1. RuSc on amorphous HfSiO4: r2SCAN with HSE06 band edges (remark: a learned potential made the glass; doubtful) ΦBp 4.828 eV